We ran HSEsol on CaSr5As4 (P-3m1) and found that its calculated smallest direct gap is 1.312 eV. We ran HSE06 on NaGeP (P3m1) and found that its calculated smallest direct gap is 2.176 eV.